DFT results

[optB86b-vdW] AgCuSn intermetallic [F-43m], (110) face, 10.7 Å thick film (remark: doubtful): average DOS within approximately ±0.2 eV of the Fermi level = 0.444 states/eV per atom
[LDA] Hf2NiGe2 [C2/m], (010) surface, 5.9 Å film: average DOS within approximately ±0.2 eV of the Fermi level = 0.840 states/eV per atom
[HSE03] hexagonal PdTe(10-10) slab, 7.2 Å thick film: average DOS within approximately ±0.2 eV of the Fermi level = 0.362 states/eV per atom
[LDA] Mn2NiAl3 intermetallic [P4/mmm]: average DOS within approximately ±0.2 eV of the Fermi level = 0.569 states/eV per atom, spin polarization ratio near the Fermi energy = -22.51 %, max. atomic spin moment ms = 2.253 μ_B
[optPBE-vdW] RuTlOCl4 [C2/m]: average DOS within approximately ±0.2 eV of the Fermi level = 0.382 states/eV per atom
[r2SCAN+SOC] Ag3Cu intermetallic [P4/nmm], (001) face, 15.3 Å thick film: average DOS within approximately ±0.2 eV of the Fermi level = 0.278 states/eV per atom
[HSE06] ZrNb2Mo intermetallic [P4/mmm]: average DOS within approximately ±0.2 eV of the Fermi level = 0.932 states/eV per atom, Fermi velocity averaged over the Fermi surface = 5.050 10⁵ m/s
[optB86b-vdW] AgAl3 intermetallic [P4/nmm]: average DOS within approximately ±0.2 eV of the Fermi level = 0.356 states/eV per atom
[HSE06] Nb2WCrC2 (niobium tungsten chromium carbide) [P4mm], (110) face, 8.9 Å thick film: average DOS within approximately ±0.2 eV of the Fermi level = 0.388 states/eV per atom
[HSE03] BaCaPt intermetallic [P4/nmm], (100) face, 11.8 Å thick film: average DOS within approximately ±0.2 eV of the Fermi level = 0.495 states/eV per atom
[BLYP] V2MoGe6 (vanadium molybdenum germanide) [C222]: average DOS within approximately ±0.2 eV of the Fermi level = 0.524 states/eV per atom
[HSE06] Hf5Fe4Pd intermetallic [P4/mmm]: average DOS within approximately ±0.2 eV of the Fermi level = 0.191 states/eV per atom